DFT results

SiHCl₃(ads) → SiHCl₂(ads) + Cl(ads) on Me-amd-precovered (3.2 nm⁻²) Co/Si-terminated CoSi(100), 1.56 nm² cell, Me-amd: N,N'-dimethylacetamidinate
functional: rev-vdW-DF2
remark: the layer has a lower arrangement that the search missed; the barrier may be too low, as DFT didn't follow the whole path
breaking Cl-Si bond distance at the TS: 2.69 Å
rigid-slab imaginary frequency at the first-order saddle point, given as a positive number: 103 cm⁻¹
q_Bader(ads) at the TS: -0.78 e
zero-point energy correction to the forward activation energy: -0.08 eV